Computed values

trigonal ZrHfNbN3 (space group P3m1, No. 156), -1.5% isotropic strain within the (0001) plane
functional: PET-OMat-S (machine-learned potential)
energy difference ΔE with respect to the unstrained lattice: 5.046 meV/atom
average in-plane stress (tensile positive): -4.560 GPa

tetragonal BeHgS2 (space group P-4m2, No. 115), ε_[001] = -2.25%, uniaxial
functional: PBEsol
energy difference ΔE with respect to the unstrained lattice: 1.949 meV/atom
tension-positive uniaxial stress: -1.398 GPa

tetragonal MgHgSe2 (space group P-4m2, No. 115), +2.4% isotropic strain within the (001) plane
functional: r²SCAN
energy difference ΔE with respect to the unstrained lattice: 3.995 meV/atom
average in-plane stress (tensile positive): 0.950 GPa

KNaTeBr6 (space group P312), +1% uniaxial strain along [11-20]
functional: PBEsol
energy difference ΔE with respect to the unstrained lattice: 0.083 meV/atom
tension-positive uniaxial stress: 0.077 GPa

Y2ScInN4 (space group P4/mmm), -1.5% biaxial strain in the (001) plane
functional: MACE-MPA-0 (machine-learned potential)
energy difference ΔE with respect to the unstrained lattice: 7.167 meV/atom
average in-plane stress (tensile positive): -5.908 GPa

orthorhombic tantala (Ta2O5) (space group Cmmm, No. 65), shear strain of +3.6% between the [100] and [010] directions
functional: PBEsol
energy difference ΔE with respect to the unstrained lattice: 0.674 meV/atom
τ: 0.473 GPa

wolframite-type gallium tantalate, +2.4% isotropic strain within the (001) plane
functional: MACE-MPA-0+D3(BJ) (machine-learned potential)
energy difference ΔE with respect to the unstrained lattice: 12.17 meV/atom
average in-plane stress (tensile positive): 7.103 GPa

Cu3Au-type Mn3Ge, +2% isotropic strain within the (001) plane
functional: PET-OMat-S (machine-learned potential)
energy difference ΔE with respect to the unstrained lattice: 4.430 meV/atom
average in-plane stress (tensile positive): 3.024 GPa

SrNbNO2 (space group I4cm), +0.5% uniaxial strain along [110]
functional: SevenNet-l3i5+D3(BJ) (machine-learned potential)
energy difference ΔE with respect to the unstrained lattice: 0.222 meV/atom
tension-positive uniaxial stress: 1.066 GPa

rhombohedral MgLa2SnO6 (space group R-3, No. 148), ε_[0001] = +1.6%, uniaxial
functional: r²SCAN
energy difference ΔE with respect to the unstrained lattice: 2.163 meV/atom
tension-positive uniaxial stress: 3.332 GPa

tetragonal NaMgBN2 (space group I-4m2, No. 119), ε_[001] = -2.25%, uniaxial
functional: SevenNet-l3i5 (machine-learned potential)
energy difference ΔE with respect to the unstrained lattice: 1.437 meV/atom
tension-positive uniaxial stress: -1.315 GPa

BeHg3S2Se2 (space group Fmm2), +2% biaxial strain in the (001) plane
functional: PBEsol
energy difference ΔE with respect to the unstrained lattice: 3.412 meV/atom
average in-plane stress (tensile positive): 1.147 GPa

monoclinic Sc3In3Ga2N8 (space group P2/m, No. 10), +2.4% (010) biaxial strain, out-of-plane dimension fixed
functional: PBEsol
remark: doubtful: two programs disagree under PBEsol
energy difference ΔE with respect to the unstrained lattice: 17.86 meV/atom

K2NiF4-type barium orthostannate, shear strain of +3% between the [001] and [100] directions
functional: CHGNet 0.3.0 (machine-learned potential)
energy difference ΔE with respect to the unstrained lattice: 1.603 meV/atom
τ: 1.016 GPa

BeTe (space group P42/mnm), -1% uniaxial strain along [110]
functional: SevenNet-l3i5 (machine-learned potential)
energy difference ΔE with respect to the unstrained lattice: 0.229 meV/atom
tension-positive uniaxial stress: -0.300 GPa

tetragonal GeSi2 (space group I-4m2, No. 119), ε_[001] = +2.4%, uniaxial
functional: r²SCAN
energy difference ΔE with respect to the unstrained lattice: 4.647 meV/atom
tension-positive uniaxial stress: 3.091 GPa

tetragonal SnGe2Si5 (space group P-42m, No. 111), ε_[001] = +2%, uniaxial
functional: PBEsol
energy difference ΔE with respect to the unstrained lattice: 2.749 meV/atom
tension-positive uniaxial stress: 2.049 GPa

2H delafossite cuprous aluminate, -3.6% isotropic strain within the (11-20) plane
functional: MACE-MPA-0+D3(BJ) (machine-learned potential)
energy difference ΔE with respect to the unstrained lattice: 41.55 meV/atom
average in-plane stress (tensile positive): -19.51 GPa

orthorhombic Si7C (space group Amm2, No. 38), -3% isotropic strain within the (010) plane
functional: Tersoff (force field)
energy difference ΔE with respect to the unstrained lattice: 19.83 meV/atom
average in-plane stress (tensile positive): -6.287 GPa

CaC2-type barium peroxide, shear strain of +1.5% between the [001] and [110] directions
functional: WC
energy difference ΔE with respect to the unstrained lattice: 0.304 meV/atom
τ: 0.410 GPa

rhombohedral GeSi3 (space group R-3, No. 148), +1% (0001) biaxial strain, out-of-plane dimension fixed
functional: r²SCAN
energy difference ΔE with respect to the unstrained lattice: 2.396 meV/atom
average in-plane stress (tensile positive): 2.020 GPa

cubic rubidium hexafluorotantalate (RbTaF6) (space group Fm-3m, No. 225), ε_[111] = +2%, uniaxial
functional: r²SCAN
energy difference ΔE with respect to the unstrained lattice: 0.093 meV/atom
tension-positive uniaxial stress: 0.059 GPa

AlBNP (space group Pmc21), -1.5% biaxial strain in the (100) plane
functional: PBEsol
energy difference ΔE with respect to the unstrained lattice: 6.212 meV/atom
average in-plane stress (tensile positive): -5.698 GPa

Ca2ThS4 (space group Cmmm), -4.5% uniaxial strain along [001], other dimensions held
functional: r2SCAN+D3(BJ)-ATM
energy difference ΔE with respect to the unstrained lattice: 19.52 meV/atom
tension-positive uniaxial stress: -5.294 GPa

orthorhombic InAl2N3 (space group Imm2, No. 44), +1% (010) biaxial strain, out-of-plane dimension fixed
functional: PET-MAD-S 1.6 (machine-learned potential)
energy difference ΔE with respect to the unstrained lattice: 3.381 meV/atom
average in-plane stress (tensile positive): 4.393 GPa

scheelite-type barium tungstate, -3% isotropic strain within the (001) plane
functional: PBEsol
energy difference ΔE with respect to the unstrained lattice: 11.05 meV/atom
average in-plane stress (tensile positive): -3.715 GPa

orthorhombic Sn3SiGe4 (space group Amm2, No. 38), -0.5% isotropic strain within the (100) plane
functional: MACE-MPA-0 (machine-learned potential)
energy difference ΔE with respect to the unstrained lattice: 0.370 meV/atom
average in-plane stress (tensile positive): -0.434 GPa

tetragonal copper indium diselenide (CuInSe2) (space group P-4m2, No. 115), -3% isotropic strain within the (001) plane
functional: r²SCAN
energy difference ΔE with respect to the unstrained lattice: 9.648 meV/atom
average in-plane stress (tensile positive): -2.151 GPa

orthorhombic zinc metatitanate (ZnTiO3) (space group Cmc2_1, No. 36), ε_[010] = +1.5%, uniaxial
functional: SevenNet-0+D3(BJ) (machine-learned potential)
energy difference ΔE with respect to the unstrained lattice: 0.911 meV/atom
tension-positive uniaxial stress: 1.798 GPa

orthorhombic Hf3TaN4 (space group Pmm2, No. 25), uniaxial [100] strain of +2.25%, laterally clamped
functional: MACE-MPA-0 (machine-learned potential)
energy difference ΔE with respect to the unstrained lattice: 8.645 meV/atom
tension-positive uniaxial stress: 10.51 GPa

tetragonal cadmium selenide (CdSe) (space group P4_2/mnm, No. 136), shear strain of +2.4% between the [110] and [001] directions
functional: r²SCAN
energy difference ΔE with respect to the unstrained lattice: 0.620 meV/atom
τ: 0.272 GPa

tetragonal Mg3ZnO4 (space group P4/mmm, No. 123), ε_[100] = -4.5%, uniaxial
functional: rigid-ion Morse (force field)
energy difference ΔE with respect to the unstrained lattice: 17.36 meV/atom
tension-positive uniaxial stress: -13.54 GPa